{"compound": "acetic acid adsorbed on hydroxylated monoclinic HfO2(-111), with 2.3 terminal OH and 2.3 bridging OH per nm²", "system": "coverage 0.76 per nm², reacted: split into C2H3O2 (on Hf) and H (on O), 1 O-H bond opened", "method": "rev-vdW-DF2//r2SCAN+rVV10", "remark": "not checked against measurements; other products may be lower", "reactive adsorption energy from the gas (negative if exothermic) [eV]": -2.20}
{"compound": "Ru", "space_group": "P63/mmc, hexagonal", "system": "free-standing 1.41 nm thick (10-10) film, 12 atomic layers, Ru termination top and bottom, bulk-truncated d_12 = 0.78 Å", "method": "r2SCAN", "remark": "magnetic here, unlike the bulk, perhaps spuriously; functionals differ widely on its moments", "largest atomic magnetic moment [μB]": 0.51, "lowest atomic magnetic moment (negative if opposed to the largest) [μB]": -0.01, "net sum of the atomic magnetic moments (per 12-atom cell) [μB]": 1.48}
{"compound": "an isolated pair of neutral Br and La atoms", "system": "lowest electronic state found, classical scattering by the repulsive part of the potential, by centre-of-mass energy", "method": "scalar-relativistic r2SCAN", "remark": "not checked against measurements", "momentum-transfer cross section (at 100 eV) [Å²]": 5.56, "momentum-transfer cross section (at 300 eV) [Å²]": 3.40, "momentum-transfer cross section (at 1000 eV) [Å²]": 1.82, "momentum-transfer cross section (at 3000 eV) [Å²]": 0.962}
{"compound": "β-Si3N4(0001) slab capped with 6.0 NH2/nm² and 6.0 NH/nm²", "system": "etch step (*N)2(*NH)SnF + HF(g) → (*N)2SnF2···*NH2 (HF adding across the Sn-N back bond (to *NH); Sn in place of the reacting Si atom), supercell cross-section 1.50 nm²", "method": "RPBE//r2SCAN+rVV10", "remark": "r2SCAN+rVV10 missed its lab check on barriers; the saddle may be that of another motion", "activation barrier (from the adsorbed state) [eV]": 0.81, "transition-state energy (relative to the separated reactants) [eV]": 0.36, "reverse barrier [eV]": 0.97}
{"compound": "SiO2 (amorphous, densified)", "system": "one H2O molecule, passing through a ring of 10 Si and 10 O at one periodic cell's bottleneck, centred 2.01 Å from the nearest atom of the undisturbed structure, closest contact 1.87 Å between H of the gas and O of the glass", "method": "transition-state theory on r2SCAN+rVV10", "remark": "not checked against measurements; the glass is a bond-switching model; a lower path may be missing; uncertain by an order of magnitude or more; a real film may be far more permeable", "log10 of the permeability in mol/(m s Pa) (that cell's, dilute gas, 200 °C)": -22.7, "log10 of the permeability in mol/(m s Pa) (that cell's, dilute gas, 400 °C)": -20.6, "log10 of the permeability in mol/(m s Pa) (that cell's, dilute gas, 900 °C)": -18.4}
{"compound": "the reaction Ti(HI)(NH)I2* → Ti(NH)I2* + HI* on N/Ti-terminated TiN(100)", "method": "harmonic transition-state theory on rev-vdW-DF2", "remark": "this method missed its lab check on barriers", "log10 of the forward rate constant in s⁻¹ (200 °C)": 11.9, "log10 of the forward rate constant in s⁻¹ (300 °C)": 12.0, "log10 of the forward rate constant in s⁻¹ (400 °C)": 12.0, "log10 of the backward rate constant in s⁻¹ (300 °C, per site at unit coverages)": 12.2}
{"compound": "electron-induced ion-pair dissociation of gaseous Ru(CO)2(PH3) into PH3⁺ and Ru(CO)2⁻", "method": "B2GP-PLYP-D3(BJ)//ωB97X-D3(BJ)", "remark": "not checked against measurements", "thermochemical threshold energy at 0 K [eV]": 9.88}
{"compound": "InGaZnO4 (amorphous, 6.9 surface OH per nm²)", "system": "Cl atom (in ClMoO2; bonded to Mo; accepting an H bond from O) of the adsorbed product of the step O-H* + MoO2Cl2 → O-MoO2Cl* + HCl, surface coverage 0.86 nm⁻²", "method": "HSE06 ΔSCF on r2SCAN+rVV10 geometries", "remark": "its lab check passed, but had no case like this; one small patch, and a learned potential made the glass; the surface is metastable, as it has a lower form; the product may have lower forms", "core-level Cl 2p3/2 binding energy (from the vacuum level of the adsorbate-free surface, calibrated to one measured line) [eV]": 204.46}
{"compound": "interstitial H near the monoclinic HfO2(001)/amorphous SiO2 interface", "system": "in monoclinic HfO2, 4.7 Å from interface 1, bonded to 1 O in the +1 charge state and to 3 Hf in the -1 charge state", "method": "TASK", "remark": "one site in one model; shallow levels aren't counted", "stable charge with the Fermi level at the VBM of monoclinic HfO2 [e]": 1, "stable charge with the Fermi level at the CBM of monoclinic HfO2 [e]": -1}
{"compound": "W", "space_group": "Im-3m, cubic", "system": "slip by [001] on (100)", "method": "r2SCAN", "slip vector length [Å]": 3.169}
{"compound": "a-In2O3", "system": "O atom (bonded to 4 In; 2.84 Å from the defect) at interstitial H (charge -1; as a hydroxyl; nearest metals In at 2.6 Å, In at 2.7 Å, In at 2.8 Å, In at 2.8 Å and In at 3.1 Å)", "method": "r2SCAN", "remark": "such values missed their lab check; a learned potential made the glass; it may ionize in a larger cell; metals trap two of the electrons, and in HSE06 such forms are almost never as stable as charge +1; includes a lasting rearrangement of the glass; the sign means little, as η is near 1", "quadrupole coupling C_Q of ¹⁷O [MHz]": -2.05, "field-gradient asymmetry η": 0.93}
{"compound": "Zr2Ni3Si4", "space_group": "Cmce", "system": "r2SCAN structure, axes a < c < b", "method": "PBEsol + Boltzmann transport with a constant mean free path", "remark": "not checked against measurements", "transverse orbital magnetoresistance Δρ/ρ (averaged over three axes, with field times mean free path at 100 T nm) [%]": 2.0, "transverse orbital magnetoresistance Δρ/ρ (averaged over three axes, with field times mean free path at 1000 T nm) [%]": 53, "longitudinal orbital magnetoresistance Δρ/ρ (averaged over three axes, with field times mean free path at 100 T nm) [%]": 0.81, "longitudinal orbital magnetoresistance Δρ/ρ (averaged over three axes, with field times mean free path at 1000 T nm) [%]": 18}
{"compound": "one Ir atom on free-standing monolayer 1T-HfSe2 with two Se vacancies, one in each face and as close as they can be", "system": "where it lands", "method": "r2SCAN+rVV10", "remark": "the spin state depends on the k-mesh", "Hirshfeld moment of Ir [μB]": 0.01, "net spin moment [μB]": 1}
{"compound": "Co native oxide surface model: wurtzite CoO(0001), 5.7 OH/nm², all bridging", "system": "tetraisopropoxohafnium adsorbed, simulation cell cross-section 1.40 nm²", "method": "r2SCAN+rVV10", "remark": "not checked against measurements; includes a rearrangement of the surface", "molecular adsorption energy (negative if bound) [eV]": -3.03}
{"compound": "bare (0001) face of cobalt", "system": "tricarbonyl(trimethylenemethane)ruthenium adsorbed on a full inhibitor layer of bis(dimethylamino)dimethylsilane (bound by SiMe2(NMe2)2 → SiC6H17N2* + ½ H2; 0.7 per nm²), simulation cell cross-section 1.47 nm²", "method": "rev-vdW-DF2//r2SCAN+rVV10", "remark": "not checked against measurements", "molecular adsorption energy (negative if bound) [eV]": -2.17}
{"compound": "gaseous Pt(PF3)2", "system": "name: bis(trifluorophosphine)platinum", "method": "ωB97X-D3(BJ)", "Hirshfeld charge on the Pt atom [e]": -0.09, "Hirshfeld charge on each trifluorophosphine ligand [e]": 0.05}